Simulation summary

| Compound | Symmetry | System | Method | Remark | Result |
|---|---|---|---|---|---|
| B27 TiSi (001) | - | 4.9-Å-thick slab | rev-vdW-DF2 | - | density of states within about 0.2 eV of the Fermi level 1.181 states/eV per atom |
| FeB-type HfSi | Pnma | (100) surface, 13.8 Å film | GGA-PBE | - | density of states within about 0.2 eV of the Fermi level 0.492 states/eV per atom |
| TaSe2 | P63/mmc | freestanding sheet, thickness 1 layer | optB88-vdW | - | density of states within about 0.2 eV of the Fermi level 0.833 states/eV per atom |
| SnCuO2 | P4mm | sheet, 3 layers | LDA+U | doubtful | density of states within about 0.2 eV of the Fermi level 0.485 states/eV per atom |
| HfSiO | P4/nmm | (100) surface, 6.5 Å film | GGA-PBEsol | doubtful | density of states within about 0.2 eV of the Fermi level 0.181 states/eV per atom |
| Si2CGe (11-20) | R3m | 10.0-Å-thick slab | GGA-PBE | - | density of states within about 0.2 eV of the Fermi level 0.309 states/eV per atom |
| RuVO4 | P21/c | (010) surface, 9.5 Å film | GGA-PBEsol | - | density of states within about 0.2 eV of the Fermi level 0.636 states/eV per atom |
| ZrVN2 (10-10) | R-3m | 5.4-Å-thick slab | GGA-PBEsol | - | density of states within about 0.2 eV of the Fermi level 0.494 states/eV per atom |
| CuO | - | (101) slab, t ≈ 8 Å, outermost O atoms replaced with Se | PBE+D4 | - | density of states within about 0.2 eV of the Fermi level 0.422 states/eV per atom; spin polarisation near the Fermi level 6.40 %; largest spin moment on one atom 0.333 μB |
| PdSi (001) | P213 | 4.9-Å-thick slab | r²SCAN | doubtful | density of states within about 0.2 eV of the Fermi level 0.218 states/eV per atom |
| Cu3Au-type Cu3Pt | - | - | GGA-PBE | - | density of states within about 0.2 eV of the Fermi level 0.437 states/eV per atom |
| TiCrC2 | R-3m | - | LDA | - | density of states within about 0.2 eV of the Fermi level 0.482 states/eV per atom; mean Fermi velocity 2.873 10⁵ m/s |
| WC-type NbN | P-6m2 | - | PW91 | - | density of states within about 0.2 eV of the Fermi level 0.115 states/eV per atom |
| Ti2CO | R-3m | - | PBEsol+U | - | density of states within about 0.2 eV of the Fermi level 0.396 states/eV per atom |
| TaWSe4 | C2/m | freestanding sheet, thickness 1 layer | LDA | - | density of states within about 0.2 eV of the Fermi level 0.547 states/eV per atom |
| NbWGe2Si2 | Cm | - | rev-vdW-DF2 | - | density of states within about 0.2 eV of the Fermi level 0.269 states/eV per atom |
| ZrN | - | (10-10) slab, ~11 Å thick | LDA | - | density of states within about 0.2 eV of the Fermi level 0.374 states/eV per atom |
| SrAg2Si2 | I4/mmm | (100) surface, 4.4 Å film | vdW-DF-C09 | doubtful | density of states within about 0.2 eV of the Fermi level 0.713 states/eV per atom |
| Hf4AgIn (100) | C2/m | 11.6-Å-thick slab | rSCAN | - | density of states within about 0.2 eV of the Fermi level 1.172 states/eV per atom |
| hcp Ru (0001) | - | 10.6-Å-thick slab | GGA-PBE | - | density of states within about 0.2 eV of the Fermi level 1.137 states/eV per atom |
| FeCoNi (001) | P2/m | 6.1-Å-thick slab | GGA-PBE | - | density of states within about 0.2 eV of the Fermi level 1.126 states/eV per atom; spin polarisation near the Fermi level -72.75 %; largest spin moment on one atom 2.848 μB |
| TiSnSe4 | Pmn21 | freestanding sheet, 2 ML | rVV10 | - | density of states within about 0.2 eV of the Fermi level 0.255 states/eV per atom |
| VS2 | R-3m | freestanding sheet, 2 ML | r²SCAN | - | density of states within about 0.2 eV of the Fermi level 0.707 states/eV per atom |
| In2NAs | P3m1 | - | PBE+D3 | - | density of states within about 0.2 eV of the Fermi level 0.194 states/eV per atom |